Simulation summary

FeSi-type RhSn by r2SCAN => D_calc 10.75 g/cm³, energy relative to competing phases 27 meV atom⁻¹, cohesive energy Ec 4.81 eV per atom, electronic density of states at the Fermi level N(EF) 0.22 per eV per atom
K2BrCl5 (P21/c, #14) by DD-r²SCANH with spin-orbit coupling => calculated energy gap 5.25 eV
LaZnPO (R-3m, #166), temperature: 300, grain: 20 by Boltzmann equation in r²SCAN => direction-averaged lattice contribution to the thermal conductivity at room temperature from Boltzmann transport theory at the r2SCAN level 8.68 W/m-K, smallest eigenvalue of the κL tensor at room temperature (r2SCAN-BTE) 5.72 W/m-K, κL anisotropy (max/min) at room temperature from the r²SCAN phonon BTE 1.78, mean phonon Γ/ω at room temperature (r2SCAN BTE) 2.2 %, fractional contribution of intermode tunnelling to κph at room temperature from the phonon Boltzmann equation in r2SCAN 2 %, r2SCAN lattice thermal conductivity at room temperature for a grain size of 20 nm 2.7 W/m-K
TiBeB (P63/mmc, #194) by r2SCAN => cell volume per atom 9.7 Å³/atom